{"formula": "beta-TiBr3", "sg": "P63/mcm", "case": "+3.6% biaxial strain in the (0001) plane, other dimensions held", "xc": "PBE+D3(BJ)", "max. atomic spin moment ms [Bohr magnetons]": 0.212, "total energy per atom referenced to zero strain [meV per atom]": 4.806, "direction-averaged in-plane stress σip (positive for tension) [GPa]": 0.758}
{"formula": "monoclinic zirconium(IV) oxide", "sg": "P21/c, No. 14", "case": "+1.5% [010] uniaxial strain", "xc": "GGA-PBEsol", "average electron effective mass [m0]": 1.25}
{"formula": "CoCu3", "sg": "Imm2, No. 44", "xc": "WC", "average DOS within approximately ±0.2 eV of the Fermi level [states/eV per atom]": 0.809, "mean Fermi speed [10⁵ m/s]": 2.995, "spin polarisation in the vicinity of the Fermi level [%]": -51.25, "max. atomic spin moment ms [Bohr magnetons]": 1.381}
{"formula": "Fe4HoSi6", "sg": "I-42m, No. 121", "xc": "GGA-PBE", "volume [Å³/atom]": 13.9}
{"formula": "ordered Ge1.5Si1.5N4", "sg": "R-3m, No. 166", "case": "+2.4% [1-100] uniaxial strain", "xc": "PET-OMat-S (machine-learned potential)", "volume [Å³/atom]": 9.5}
{"formula": "MoAsI", "sg": "Pnma, No. 62", "case": "at p = 4 GPa", "xc": "PBE+D3(BJ)", "unit-cell edge length a [Å]": 6.226, "b-axis length [Å]": 3.360, "unit-cell parameter c [Å]": 12.02, "ρ_calc [g/cm³]": 7.864, "mean NN distance [Å]": 2.609, "shortest Mo nearest-neighbour distance [Å]": 2.561}
{"formula": "MoSeS", "sg": "C2/m", "xc": "PBE+D3(BJ)", "directionally averaged hole effective mass (harmonic mean) [m0]": 0.834}
{"formula": "GaAl2In3P3As3", "sg": "Cm, No. 8", "case": "under uniaxial strain of -3% in the [001] direction, other dimensions fixed", "xc": "GGA-PBEsol", "mean NN distance [Å]": 2.401, "shortest In nearest-neighbour distance [Å]": 2.500, "first-shell In bond distance (max.) [Å]": 2.592}
{"formula": "In3Ag5Sb4", "sg": "Pmm2, No. 25", "case": "under +5.4% shear between [001] and [010]", "xc": "PET-OMat-S (machine-learned potential)", "total energy per atom referenced to zero strain [meV per atom]": 3.009, "tangential stress [GPa]": 0.675}
{"formula": "In2ScSb2As", "sg": "P-6m2, No. 187", "xc": "r2SCAN+D3(BJ)", "volume [Å³/atom]": 33.8}
{"formula": "Ni2Pt3Co2Fe", "sg": "P4mm, No. 99", "xc": "GGA-PBE", "calculated electronic band gap [eV]": 0.00}
{"formula": "PbS2", "sg": "I4/mcm", "case": "-0.5% biaxial strain in the (100) plane", "xc": "GGA-PBE", "volume [Å³/atom]": 24.5}
{"formula": "Ti3LaBa2O8", "sg": "P4/mmm, No. 123", "xc": "GGA-PBE", "average DOS within approximately ±0.4 eV of the Fermi level [states/eV per atom]": 0.345}
{"formula": "NiMgKO6I", "sg": "P312, No. 149", "case": "+3.6% isotropic strain within the (0001) plane", "xc": "CHGNet 0.3.0+D3(BJ) (machine-learned potential)", "total energy per atom referenced to zero strain [meV per atom]": 21.61, "direction-averaged in-plane stress σip (positive for tension) [GPa]": 6.147}
{"formula": "Pt2Co3Fe5", "sg": "P4/mmm, No. 123", "xc": "GGA-PBEsol", "remark": "doubtful: it includes the strain energy of another functional's geometry", "formation energy from the elements [eV per atom]": -0.08}
{"formula": "ordered GaAs0.8Sb0.2", "sg": "Cm, No. 8", "xc": "GFN1-xTB (tight binding)", "volume [Å³/atom]": 25.0}